DFT results

A (010) slab of monoclinic V2NiSe4 in C2/m (8.3 Å film) was studied in DFT-LDA, where its near-Fermi-level density of states (DOS, window half-width ≈ 0.2 eV) equals 0.876 states/eV per atom. Within DFT (r2SCAN), monoclinic InPt2Y in P21/m is found to have an E_form of -1.0 eV atom⁻¹. Within DFT (PBEsol), orthorhombic CoCr3 in Cmcm (remark: doubtful) is found to have an incompressibility of 245 GPa. Within DFT (PBEsol), a (100) slab of orthorhombic Nb2ZrC2 in Immm (9.7 Å film) is found to have a near-Fermi-level density of states (DOS, window half-width ≈ 0.2 eV) of 0.448 states/eV per atom. The point defect Ni(Pd) (site 2 of 4) in tetragonal Zn2Pd9W in P4/mmm (1 in 36) was studied in DFT (r2SCAN) (remark: doubtful), where its net spin magnetization integrated over the cell equals 1.774 Bohr magnetons. Within hybrid DFT (HSE06), a (10-10) slab of hexagonal In3Ir2Ti3 in P-62m (12.6 Å film) is found to have a calculated band gap of 0.0 eV. A vanadium-for-Cu substitution in cubic Cu3N (1 in 24) was studied in DFT (r2SCAN) (remark: doubtful: the run may have ended in a false, metastable or unconverged electronic or spin state), where its ΔE_sub equals 0.1 eV. Within hybrid DFT (HSE06), the (010) surface of Ca2NiC2 in P-3m1 (4.4 Å film) is found to have an electron work function of 3.1 eV. Within DFT (r2SCAN), a (001) slab of monoclinic TiHfS4 in P21 (12.2 Å film) is found to have an E_vac − E_CBM of 4.8 eV. Within PET-OMat-S (machine-learned potential), tetragonal Ni2SrSi2N in I4/mmm is found to have an E_form of -0.8 eV atom⁻¹. Within r2SCAN+SOC, Lu substituting for Pt in fluorite-type PtAl2 in Fm-3m (1 in 16) is found to have a ΔE_sub of 3.3 eV. A (001) slab of cubic V4MgS8 in F-43m (9.7 Å film) was studied in PET-OMat-S+D3(BJ) (machine-learned potential), where its surface formation energy equals 0.6 J/m2. Within HSE12s, the point defect Mo(Ta) (site 2 of 7) in orthorhombic NbTa15 in Cmmm (1 in 45) is found to have a near-Fermi-level density of states (DOS, window half-width ≈ 0.4 eV) of 1.103 states/eV per atom. tetragonal Al4GaInCdLa in P4mm was studied in DFT-LDA, where its near-Fermi-level density of states (DOS, window half-width ≈ 0.4 eV) equals 0.386 states/eV per atom. The point defect V(Sn) (q = 0) (8-fold site) in triclinic Sn2Au3Sr in P-1 (24-atom cell) was studied in DFT (r2SCAN), where its mean outward NN displacement Δr around the defect equals -0.088 Å and its largest host-atom relaxation distance equals 0.442 Å. Within PET-OMAD-S (machine-learned potential), orthorhombic IrTa in Pmma is found to have an E_form of -0.6 eV atom⁻¹.